formula  space group  method  total magnetic moment per atom [μB/atom]
Cu2GeTe3  Imm2  r2SCAN+rVV10  0.00
F6FeLiNa2  Fm-3m  r2SCAN+U  0.00
AcSeTe  Immm  r2SCAN+rVV10  0.00
FeO2Tl  I-42d  r2SCAN+rVV10  0.00
CsO6TaTe  P312  r2SCAN  0.00
Al8N9Zr2  P3m1  r2SCAN  0.00
Cd2HPd3Ti  P4/mmm  PBEsol  0.00
Ca3B2N4  Cmce  r2SCAN  0.00
B2Co2Th  I4/mmm  r2SCAN  0.00
P5Sr  P21/m  r2SCAN  0.00
O9Sb2Zn4  P-3c1  r2SCAN  0.00
Rh7Ti9  Cm  r2SCAN  0.00
Cd2KNaP2  Pmma  r2SCAN+rVV10  0.00
BaS  P63/mmc  r2SCAN  0.00
HfI2SiZr  P3m1  r2SCAN+rVV10  0.00
AgLaOTe  P4/nmm  PBE  0.00
Bi2Pd2Sb  R3m  r2SCAN  0.00
NSi  P63/mmc  r2SCAN+rVV10  0.00
Cl3La3P  Pm-3m  r2SCAN  0.00
GeRu2Ta  C2/m  r2SCAN  0.00
antiperovskite Ca3PbO  Pm-3m  HSE06  0.00
AsCaSbTh  R3m  HSE06  0.00
AcCrO3  Pm-3m  r2SCAN+rVV10  0.00
CaPbZn  P63mc  r2SCAN  0.00